Computed values

compound & space group & case & theory & remark & result & lab value \\
\hline
(11-20) CdHgSeTe surface & R3m & film 8.9 angstroms in thickness & MACE-MPA-0 (machine-learned potential) & - & surface energy 0.1 J/m2 & - \\
rutile HfO2 & - & - & DFT (r2SCAN) & doubtful: it includes the strain energy of another functional's geometry & formation energy -3.9 eV/atom & HfO2 (phase not stated): formation enthalpy = -1140 kJ/mol (293 K) \\
MgCd2Cl6 & P-31m & 2D sheet, 1-layer & revPBE+D3(BJ) & doubtful & hole mass (harmonic mean over directions) 1.566 m_e & - \\
HfTi3N4 & R-3m & Bi substituting for Hf, 1 in 4 & RPBE & - & density of states within about 0.4 eV of the Fermi level 0.389 states/eV per atom & - \\